amorphous In-Ga-Zn oxide (In:Ga:Zn = 4:1:1), O atom (bonded to 3 In and 1 Ga at 1.88 to 2.58 Å), defect-free, quenched sample 3; LAK on r2SCAN geometries (remark: such values missed their lab check; a learned potential made the glass); NQCC C_Q for ¹⁷O: -3.46 MHz
amorphous InGaZnO4 of low density (4.75 g/cm³), O atom (bonded to 2 Ga and 1 Zn; 2.78 Å from the defect) at an O vacancy holding one H (charge +1; as H on metal; the missing O was bonded to 1 In, 2 Ga and 1 Zn; nearest metals Ga at 1.9 Å, Ga at 2.2 Å, In at 2.3 Å, Zn at 2.5 Å and Ga at 3.0 Å); LAK on r2SCAN geometries (remark: such values missed their lab check; a learned potential made the glass); NQCC C_Q for ¹⁷O: 5.30 MHz
amorphous In-Ga-Zn oxide (In:Ga:Zn = 1:3:2), O atom (bonded to 2 In and 1 Ga; to 3 In and 1 Ga without the defect; 2.39 Å from the defect) at an O vacancy (charge +2; the missing O was bonded to 2 In and 1 Zn; nearest metals In at 2.2 Å, In at 2.5 Å, Zn at 2.7 Å, Ga at 3.4 Å and Ga at 3.5 Å); HSE06 on r2SCAN geometries (remark: such values missed their lab check; a learned potential made the glass; includes a lasting rearrangement of the glass; the sign means little, as η is near 1); NQCC C_Q for ¹⁷O: 4.24 MHz
In-Ga-O in the amorphous phase (In:Ga at. ratio 3:1), O atom (bonded to 3 In at 2.05 to 2.13 Å), defect-free, quenched sample 2; r2SCAN with semicore states (remark: such values missed their lab check; a learned potential made the glass); NQCC C_Q for ¹⁷O: 2.25 MHz
amorphous 2:3:1 indium-gallium-zinc oxide, O atom (bonded to 1 In and 2 Ga; 3.65 Å from the defect) at interstitial H (charge -1; as H on metal; nearest metals Ga at 1.8 Å, In at 2.0 Å, Ga at 2.8 Å, Ga at 3.0 Å and Ga at 3.2 Å); r²SCAN (remark: such values missed their lab check; a learned potential made the glass; usually not the lowest form at this charge); NQCC C_Q for ¹⁷O: 6.03 MHz; electric field gradient asymmetry parameter: 0.47
amorphous 2:2:1 indium-gallium-zinc oxide, O atom (bonded to 1 In, 1 Ga and 1 Zn; 2.03 Å from the defect) at interstitial H (charge -1; as a hydroxyl; nearest metals Zn at 2.5 Å, In at 2.7 Å, Zn at 2.7 Å, In at 3.0 Å and Ga at 3.1 Å); HSE06 on r2SCAN geometries (remark: such values missed their lab check; a learned potential made the glass; metals trap two of the electrons, and in HSE06 such forms are almost never as stable as charge +1); NQCC C_Q for ¹⁷O: 4.52 MHz
amorphous 1:4:1 indium-gallium-zinc oxide, O atom (bonded to 1 In and 2 Ga; 3.35 Å from the defect) at interstitial H (charge -1; as a hydroxyl; nearest metals Ga at 2.6 Å, In at 2.7 Å, In at 2.8 Å, In at 2.9 Å and Zn at 2.9 Å); r²SCAN (remark: such values missed their lab check; a learned potential made the glass; metals trap two of the electrons, and in HSE06 such forms are almost never as stable as charge +1; includes a lasting rearrangement of the glass); NQCC C_Q for ¹⁷O: 4.80 MHz; electric field gradient asymmetry parameter: 0.36
amorphous In-Ga-Zn oxide (In:Ga:Zn = 2:1:1), O atom (bonded to 1 In, 1 Ga and 1 Zn at 1.81 to 2.04 Å), defect-free, quenched sample 5; r2SCAN with semicore states (remark: such values missed their lab check; a learned potential made the glass); NQCC C_Q for ¹⁷O: 4.01 MHz
amorphous 1:1:2 indium-gallium-zinc oxide, O atom (bonded to 1 In, 1 Ga and 1 Zn; 2.49 Å from the defect) at an O vacancy holding one H (charge +1; as H on metal; the missing O was bonded to 1 In, 1 Ga and 1 Zn; nearest metals Ga at 1.6 Å, In at 2.1 Å, Zn at 2.4 Å, Zn at 3.2 Å and Zn at 3.3 Å); r²SCAN (remark: such values missed their lab check; a learned potential made the glass); NQCC C_Q for ¹⁷O: 5.58 MHz; electric field gradient asymmetry parameter: 0.45
amorphous 4:2:3 indium-gallium-zinc oxide, O atom (neighbours Zn at 1.95 Å (which has 5 O), In at 2.04 Å (5 O), In at 2.12 Å (6 O); 2.78 Å from the defect) at an O vacancy (charge 0; the missing O was bonded to 4 In; nearest metals In at 2.2 Å, In at 2.2 Å, In at 2.4 Å, In at 2.4 Å and In at 3.1 Å); LAK on r2SCAN geometries (remark: such values missed their lab check; a learned potential made the glass); NQCC C_Q for ¹⁷O: 3.20 MHz; electric field gradient asymmetry parameter: 0.68
amorphous 3:1:1 indium-gallium-zinc oxide, O atom (bonded to 2 In and 1 Ga at 1.86 to 2.07 Å), defect-free, quenched sample 1; HSE06 on r2SCAN geometries (remark: such values missed their lab check; a learned potential made the glass); NQCC C_Q for ¹⁷O: 3.86 MHz
amorphous Ga2O3, O atom (bonded to 4 Ga at 1.86 to 2.13 Å), defect-free, quenched sample 1; r2SCAN with semicore states (remark: such values missed their lab check; a learned potential made the glass); NQCC C_Q for ¹⁷O: 3.09 MHz
amorphous 3:1:2 indium-gallium-zinc oxide, O atom (bonded to 2 In and 1 Ga; 3.59 Å from the defect) at interstitial H (charge +1; as a hydroxyl; nearest metals Zn at 2.3 Å, Ga at 2.4 Å, Zn at 2.7 Å, In at 2.8 Å and Ga at 2.9 Å); r²SCAN (remark: such values missed their lab check; a learned potential made the glass); NQCC C_Q for ¹⁷O: -3.27 MHz; electric field gradient asymmetry parameter: 0.77
amorphous 2:1:3 indium-gallium-zinc oxide, O atom (bonded to 1 In and 3 Zn at 1.94 to 2.12 Å), defect-free, quenched sample 1; r2SCAN with semicore states (remark: such values missed their lab check; a learned potential made the glass); NQCC C_Q for ¹⁷O: 3.76 MHz
amorphous 1:1:4 indium-gallium-zinc oxide, O atom (bonded to 4 Zn; 2.63 Å from the defect) at an O vacancy holding two H (charge 0; as two H on metals; the missing O was bonded to 1 In and 3 Zn; nearest metals Zn at 1.9 Å, Zn at 2.1 Å, Zn at 2.3 Å, In at 2.6 Å and Zn at 3.1 Å); HSE06 on r2SCAN geometries (remark: such values missed their lab check; a learned potential made the glass; the sign means little, as η is near 1); NQCC C_Q for ¹⁷O: -2.46 MHz
amorphous 3:2:1 indium-gallium-zinc oxide, O atom (bonded to 3 In; 3.45 Å from the defect) at interstitial H (charge -1; as H on metal; nearest metals In at 1.7 Å, In at 2.0 Å, Ga at 2.6 Å, Ga at 2.7 Å and Ga at 3.5 Å); HSE06 on r2SCAN geometries (remark: such values missed their lab check; a learned potential made the glass; usually not the lowest form at this charge); NQCC C_Q for ¹⁷O: 5.64 MHz